Simulation summary

crystal  case  functional  remark  electric quadrupole interaction constant C_Q(⁶⁷Zn) [MHz]  EFG asymmetry parameter η
low-density amorphous InGaZnO₄ (4.75 g/cm³)  Zn atom (bonded to 4 O and 1 H; to 5 O without the defect; 2.08 Å from the defect) at an O vacancy holding one H (charge -1; as H on metal; the missing O was bonded to 2 In, 1 Ga and 1 Zn; nearest metals Zn at 2.1 Å, Ga at 2.2 Å, In at 2.6 Å, Ga at 3.2 Å and In at 3.2 Å)  DFT (r2SCAN)  such values missed their lab check; a learned potential made the glass; it may ionize in a larger cell; metals trap two of the electrons, and in HSE06 such forms are almost never as stable as charge +1; includes a lasting rearrangement of the glass  17.4  0.66